Calculated properties

Q: What does DFT-PBEsol give for the band of the wag of CH2 bonded to two C (mixed with the bend of CH bonded to two C and Ru; the higher in wavenumber of 2 such; one mode per cell) at the reacting site after the step Ru(chd)(CO)3 → Ru(chd)(CO)2* + CO (chd = 1,3-cyclohexadiene) on alpha-cristobalite SiO2 (101) surface carrying 4.9 × 10¹⁴ single silanols/cm² (cell area 1.6 nm²) (remark: not checked against measurements; the product may have lower forms)?
A: The IR intensity per cell with the field normal to the surface is 0.0 km/mol.

Task: estimate the rev-vdW-DF2 result for the band of the torsion of NH2 bonded to Si (mixed with the wag of NH2 bonded to Si; bend of NH bonded to two Si; one mode per cell) at the reacting site after the step N-HfCl(NH2)2* + NH3 → N-Hf(NH2)3* + HCl (earlier: HfCl4 binds at N-H and loses Cl as HCl, then NH3 replaces the grafted group's Cl with NH2, releasing HCl (twice)) on β-Si3N4(0001) with NH2 and NH coverages of 6.0 and 6.0 nm⁻² (cell area 1.5 nm²) (remark: not checked against measurements; the product may have lower forms; less sure, as it couples to atoms that were held).
Answer: IR intensity per cell with the field normal to the surface 0.1 km/mol

Task: estimate the DFT-PBEsol result for the band of the symmetric Si-C stretch of CH3 bonded to Si (one mode per cell) at the reacting site after the step O-H* + SiMe3(NMe2) → O-SiMe3* + HNMe2 on amorphous InGaZnO4 surface carrying 6.9 × 10¹⁴ OH/cm² (cell area 1.2 nm²) (remark: not checked against measurements; one small patch, and a learned potential made the glass; the product may have lower forms).
Answer: IR intensity per cell with the field normal to the surface 0.6 km/mol

Task: estimate the r²SCAN+rVV10 result for the band of the symmetric C-H stretch of CH3 bonded to O (one mode per cell) at the reacting site before the step OMe* + H* → MeOH (earlier: MeOH dissociates at a bond to H) on clean Ru(0001) (cell area 1.0 nm²) (remark: not checked against measurements).
Answer: IR intensity per cell with the field normal to the surface 23 km/mol

Q: What does r²SCAN+rVV10 give for the band of the umbrella of CH3 bonded to Si (3 modes per cell) at the reacting site before the step SiMe3* → SiMe2* + Me* (earlier: SiMe3(NMe2) dissociates at its bond to NMe2) on clean Ir(111) (cell area 1.0 nm²) (remark: not checked against measurements)?
A: The IR intensity per cell with the field normal to the surface is 3.1 km/mol.

Q: What does DFT-PBEsol give for the band of the Si-H stretch of SiH bonded to three Si (one mode per cell) at the reacting site after the step SnH4(g) → SnH3* + H* (at the two atoms of one dimer (bare Si and bare Si)) on clean Si(001)-(2×1) surface (cell area 2.4 nm²) (remark: not checked against measurements; the product may have lower forms)?
A: The IR intensity per cell with the field normal to the surface is 8.3 km/mol.

Task: estimate the DFT-PBEsol result for the band of the C-O stretch of O bonded to C and W (mixed with the antisymmetric deformation of CH3 bonded to C; the higher in wavenumber of 2 such; one mode per cell) at the reacting site after the step Ru(dmbd)(CO)3 → Ru(dmbd)(CO)2* + CO* (dmbd = 2,3-dimethylbutadiene) on clean W(110) (cell area 1.1 nm²) (remark: not checked against measurements; the product may have lower forms).
Answer: IR intensity per cell with the field normal to the surface 4.5 km/mol

Task: estimate the rev-vdW-DF2 result for the band of the O-H stretch of OH bonded to two Al (2 modes per cell) at the reacting site after the step O-H* + O-SiMe2(NMe2)* → (O)2SiMe2* + HNMe2 (earlier: SiMe2(NMe2)2 binds at O-H and loses NMe2 as HNMe2) on hydroxylated α-Al2O3(0001), with 15.3 bridging OH per nm² (1.4 nm² cell) (remark: not checked against measurements; the product may have lower forms).
Answer: IR intensity per cell with the field normal to the surface 18 km/mol